formula	space group	theory	bulk modulus [GPa]
MgGa2Te4	P-42m	r2SCAN+rVV10	35